- orthorhombic ordered InSe<sub>0.5</sub>S<sub>0.5</sub>(1 1 0) surface (space group No. 31), slab thickness = 7.6 Å: HSE06 hybrid DFT calculated bandgap 1.45 eV
- hexagonal Mn<sub>2</sub>Ge (space group No. 189): GGA-PBEsol calculated bandgap 0.00 eV
- AcFBrI, S<sub>F</sub> defect in a sheet, site fraction 1/9: SOGGA calculated maximum gap around the Fermi energy 2.611 eV, calculated occupied-unoccupied gap 0.528 eV
- monoclinic Mo<sub>2</sub>W<sub>2</sub>Si<sub>6</sub>GeC<sub>9</sub> (space group No. 8), distant dopant pair: vdW-DF3-opt2 electronic density of states near the Fermi level (within about 0.4 eV) 0.393 states/eV per atom
- Pb3Cd3S4Se2 (space group Cm), neutral S-on-Se antisite (next to 3 Cd and 1 Pb), 36-atom cell: r2SCAN meta-GGA calculated maximum gap around the Fermi energy 1.410 eV, calculated occupied-unoccupied gap 1.410 eV
- monoclinic ScSbS<sub>3</sub> (space group No. 11), two-dimensional structure, number of layers: 1: rev-vdW-DF2 conduction-band effective mass 0.66 m_e
- tetragonal GaAgS<sub>2</sub>: r2SCAN meta-GGA (remark: doubtful: two programs disagree under PBEsol) unit cell dimension c 10.40 Å [experimental value: c = 10.28 Å]
- monoclinic NiPdPt<sub>2</sub>Fe<sub>2</sub>(0 1 0) surface (space group No. 8), slab thickness = 5.7 Å: GGA-PBEsol electronic density of states near the Fermi level (within about 0.2 eV) 1.053 states/eV per atom, near-E<sub>F</sub> spin polarization -53.55 %, largest on-site spin moment 3.291 μB
- tetragonal Al<sub>2</sub>CuNi<sub>3</sub>(1 0 1) surface (space group No. 123), slab thickness = 8.2 Å: GGA-PBEsol specific surface energy 2.43 J/m^2
- triclinic LiO<sub>8</sub> (space group No. 2), Ca<sub>Li</sub> defect, site fraction 1/4: rVV10 (remark: doubtful: a missing or small moment may come from starting with too little spin, or none) cell length a 4.088 Å, b 4.996 Å, unit cell dimension c 4.992 Å, average of the 6 shortest interatomic distances from the doping site 2.362 Å, relative change in volume per atom 6.216 %
- tetragonal ordered Cs<sub>0.5</sub>Li<sub>0.5</sub>I(0 0 1) surface (space group No. 129), slab thickness = 10.5 Å: HISS conduction band minimum below the vacuum level 1.34 eV
- AsSe<sub>2</sub>, two-dimensional structure: HISS conduction band minimum below the vacuum level 3.91 eV
- tetragonal AgLiSO<sub>4</sub>(1 0 0) surface (space group No. 82), slab thickness = 10.1 Å: GGA-PBEsol specific surface energy 0.30 J/m^2
- AgH2SO5 (space group P-1), neutral Ag vacancy (site 1 of 2), 36-atom cell, from the pure elements: PET-OMat-S (machine-learned potential) formation enthalpy 1.55 eV
- orthorhombic Cd<sub>2</sub>MgIr<sub>4</sub>Si (space group No. 38): DFT-LDA (remark: doubtful: it includes the strain energy of another functional's geometry) heat of formation -0.16 eV atom⁻¹
- monoclinic VHf<sub>2</sub>NaF<sub>11</sub> (space group No. 12), Br<sub>F</sub> defect (site 1 of 5), site fraction 1/22: r2SCAN+D3(BJ) (remark: doubtful: it includes the strain energy of another functional's geometry) substitutional energy 3.65 eV